formula  symmetry  system  theory  remark  result
VWO4  Pmn2_1  (010)-plane biaxial strain: +3%, cell clamped out of plane  GGA-PBE  -  average nearest-neighbor distance 1.948 Å; shortest V–neighbor distance in the first coordination shell 1.929 Å; distance from V to its farthest first-shell neighbor 2.124 Å
GeSi7C8  Pm  lattice parameters set to SnSi7C8 values  r²SCAN  -  average nearest-neighbor distance 1.914 Å; average of the 4 shortest interatomic distances from the Ge site 1.975 Å
B1 rubidium bromide  -  [001] axis strained by -3%, remaining dimensions unchanged  GGA-PBEsol  -  average nearest-neighbor distance 3.329 Å; shortest Rb–neighbor distance in the first coordination shell 3.329 Å; distance from Rb to its farthest first-shell neighbor 3.432 Å
Nb3Se4  -  two-dimensional (2D) nanosheet  GGA-PBE  -  average nearest-neighbor distance 2.632 Å; thickness between the outermost atoms 11.28 Å; cell length a 3.319 Å; average of the 6 shortest interatomic distances from the Nb site 2.685 Å
hafnium monosilicide  Pnma  lattice parameters set to TiSi values  GGA-PBE  -  average nearest-neighbor distance 2.473 Å; average of the 7 shortest interatomic distances from the Hf site 2.631 Å
Ga6Te3Se2S  -  two-dimensional (2D) nanosheet  PBE+D3(BJ)  -  average nearest-neighbor distance 2.497 Å; thickness between the outermost atoms 14.20 Å; cell length a 3.929 Å; length of lattice vector b 10.12 Å; average of the 4 shortest interatomic distances from the Ga site 2.550 Å
GeI2  -  sheet  GGA-PBE  -  average nearest-neighbor distance 3.034 Å; thickness between the outermost atoms 3.488 Å; cell length a 4.300 Å; average of the 6 shortest interatomic distances from the Ge site 3.034 Å
GaBAsSb  Pmm2  [100] axis strained by +3%, remaining dimensions unchanged  GGA-PBE  -  average nearest-neighbor distance 2.339 Å; shortest As–neighbor distance in the first coordination shell 2.281 Å; distance from As to its farthest first-shell neighbor 2.460 Å
CuScOS  R3m  on the lattice of CuInOS  GGA-PBEsol  -  average nearest-neighbor distance 2.139 Å; average of the 3 shortest interatomic distances from the Sc site 2.108 Å
ZrMoS4  -  sheet, +0.5% biaxial strain in its plane  GGA-PBEsol  -  average nearest-neighbor distance 2.440 Å; thickness between the outermost atoms 3.171 Å; shortest Zr–neighbor distance in the first coordination shell 2.517 Å; distance from Zr to its farthest first-shell neighbor 2.600 Å
PbI2  -  sheet  GGA-PBE  -  average nearest-neighbor distance 3.274 Å; thickness between the outermost atoms 3.724 Å; cell length a 4.665 Å; average of the 3 shortest interatomic distances from the I site 3.274 Å
NbMoN2  Pmm2  -3.6% biaxial strain in the (001) plane, other dimensions held  GGA-PBEsol  -  average nearest-neighbor distance 2.125 Å; shortest N–neighbor distance in the first coordination shell 2.118 Å; distance from N to its farthest first-shell neighbor 2.151 Å
PtSb  P6_3/mmc  lattice parameters set to NiSb values  GGA-PBE  -  average nearest-neighbor distance 2.606 Å; average of the 8 shortest interatomic distances from the Pt site 2.618 Å
WSeO6  P4/nmm  lattice parameters set to WMoO6 values  GGA-PBEsol  -  average nearest-neighbor distance 1.748 Å; average of the 5 shortest interatomic distances from the Se site 1.777 Å
TaNbC2  P-6  on the lattice of TaNbN2  GGA-PBE  -  average nearest-neighbor distance 2.130 Å; average of the 5 shortest interatomic distances from the C site 2.150 Å
TaMo2N3  P-6m2  +2% uniaxial strain along [0001], other dimensions held  GGA-PBEsol  -  average nearest-neighbor distance 2.191 Å; shortest N–neighbor distance in the first coordination shell 2.173 Å; distance from N to its farthest first-shell neighbor 2.228 Å
AlInSb2  P3m1  [11-20] axis strained by +2%, remaining dimensions unchanged  r²SCAN  -  average nearest-neighbor distance 2.730 Å; shortest In–neighbor distance in the first coordination shell 2.807 Å; distance from In to its farthest first-shell neighbor 2.852 Å
Fe2CoPdNi4  Pmmm  -2.25% uniaxial strain along [010], other dimensions held  GGA-PBEsol  -  average nearest-neighbor distance 2.461 Å; shortest Ni–neighbor distance in the first coordination shell 2.449 Å; distance from Ni to its farthest first-shell neighbor 2.533 Å
GaSBr  Pmmn  lattice parameters set to CrSBr values  rVV10  -  average nearest-neighbor distance 2.471 Å; average of the 6 shortest interatomic distances from the Ga site 2.494 Å
Sn4Ir3Fe  R3  (0001)-plane biaxial strain: +2.4%, cell clamped out of plane  GGA-PBEsol  not the ground state  average nearest-neighbor distance 2.683 Å; shortest Ir–neighbor distance in the first coordination shell 2.683 Å; distance from Ir to its farthest first-shell neighbor 3.359 Å
Hf2ZrNbN4  P2/m  +2.4% biaxial strain in the (001) plane, other dimensions held  GGA-PBE  -  average nearest-neighbor distance 2.278 Å; shortest Hf–neighbor distance in the first coordination shell 2.257 Å; distance from Hf to its farthest first-shell neighbor 2.270 Å
NiRuSi2  P2_1  (001)-plane biaxial strain: +2%, cell clamped out of plane  GGA-PBEsol  -  average nearest-neighbor distance 2.382 Å; shortest Ni–neighbor distance in the first coordination shell 2.356 Å; distance from Ni to its farthest first-shell neighbor 2.931 Å
Ge2SbGaTe5  P3m1  -4.5% biaxial strain in the (0001) plane, other dimensions held  rev-vdW-DF2  -  average nearest-neighbor distance 2.862 Å; shortest Te–neighbor distance in the first coordination shell 2.727 Å; distance from Te to its farthest first-shell neighbor 3.125 Å
VZrS2Se2  Pm  [001] axis strained by +2%, remaining dimensions unchanged  PBE+D3(BJ)  -  average nearest-neighbor distance 2.464 Å; shortest Se–neighbor distance in the first coordination shell 2.537 Å; distance from Se to its farthest first-shell neighbor 2.691 Å